Calculated properties

Compound, System, Functional, Remark, Result
vacuum-separated HfO2 (001) slab containing 4 cation planes and constructed from the non-centrosymmetric orthorhombic structure (space group Pca2_1), "polar c axis, 1×2 supercell, 1 O²⁻ added to the positive surface and as many removed from the negative surface per 52 Å² cell, surfaces labeled by the as-cut polarization", LDA on r²SCAN+rVV10 geometries, "not checked against measurements; the film left that phase as it relaxed, and what it became depends on the search", "surface excess energy per unit area relative to the parent crystal, averaged over both sides 1.908 J/m²; energy difference E − Em (m: bulk monoclinic P21/c phase) 828.5 meV per cation; ΔE_vac (P+ surface minus P− surface) 0.28 eV"
"free-standing ZrO2 slab (parent phase: tetragonal P42/nmc, orientation: (101), cation layers: 2)", "Miller indices based on a 3.6 × 3.6 × 5.2 Å unit cell, relaxed in-plane lattice constants, areas taken before relaxation, unpassivated", PBEsol on r²SCAN+rVV10 geometries, "not checked against measurements; the film left that phase as it relaxed, and what it became depends on the search", "surface excess energy per unit area relative to the parent crystal, averaged over both sides 0.781 J/m²; energy difference E − Em (m: bulk monoclinic P21/c phase) 633.0 meV per cation; magnitude of the vacuum-level offset between the two faces 0.00 eV"
a free-standing (001) film of 3 cation layers cut from polar orthorhombic (Pca21) Hf0.5Zr0.5O2, "polar axis c, Hf and Zr in alternate planes, 1×2 cell, with 1 × (O²⁻ added on the positive face and O²⁻ taken off on the negative face) per 53 Å² cell, faces named by its polarization as cut", one-shot HSE06 on r²SCAN+rVV10 orbitals and geometries, "not checked against measurements; the film left that phase as it relaxed, and what it became depends on the search", "surface excess energy per unit area relative to the parent crystal, averaged over both sides 1.316 J/m²; energy difference E − Em (m: bulk monoclinic P21/c phase) 790.5 meV per cation; formation energy per surface charge pair, referenced to the bare film (negative values are favorable) -5.567 eV"